Simulation summary

crystal & system & method & remark & result \\
\hline
(100)-oriented Si slab with a 2×1 reconstruction and every dimer atom singly terminated by Br & one impact of a neutral 35 eV Ar atom, incident along the normal, aimed at a point 0.1 Å from the highest Si atom, on a line that passes 0.77 Å from Br 2.1 Å above the top and 0.10 Å from Si at the top, slab at 0 K, depths below the host's highest atom, negative above it & r²SCAN molecular dynamics & one trajectory, not a mean & kinetic energy of the projectile (at 32.4 fs) 12.43 eV; kinetic energy of the projectile (at 41 fs) 8.85 eV; kinetic energy of the projectile (at 69.5 fs) 4.74 eV; kinetic energy of the projectile (at 82.8 fs) 4.78 eV; kinetic energy of the projectile (at 95.6 fs) 4.79 eV; kinetic energy of the projectile (at 122.6 fs) 4.81 eV \\
bare W(100) surface & one impact of a neutral 15 eV He atom, normally incident, aimed 0.81 Å from a top-layer W atom and 1.67 Å from one 1.5 Å deep, substrate temperature 0 K, depths relative to the highest substrate atom, negative above it & r²SCAN molecular dynamics & one trajectory, not a mean & kinetic energy of the projectile (at 0.5 fs) 14.98 eV; kinetic energy of the projectile (at 2.9 fs) 14.92 eV; kinetic energy of the projectile (at 5.3 fs) 14.78 eV; kinetic energy of the projectile (at 7.8 fs) 13.85 eV; kinetic energy of the projectile (at 10.6 fs) 6.25 eV; kinetic energy of the projectile (at 11.1 fs) 5.65 eV \\
bare Pt(111) & one impact of a neutral 14.3 eV Xe atom, incident at 45° from the normal, on a line that passes 1.40 Å from Pt at the top and 1.12 Å from Pt at the top, slab at 0 K, depths below the host's highest atom, negative above it & r²SCAN molecular dynamics & one trajectory, not a mean & kinetic energy of the projectile (at 89.9 fs) 8.49 eV; kinetic energy of the projectile (at 93.6 fs) 7.64 eV; kinetic energy of the projectile (at 130.5 fs) 6.35 eV; kinetic energy of the projectile (at 171.8 fs) 7.08 eV; kinetic energy of the projectile (at 232.2 fs) 7.06 eV; kinetic energy of the projectile (at 272.6 fs) 7.01 eV \\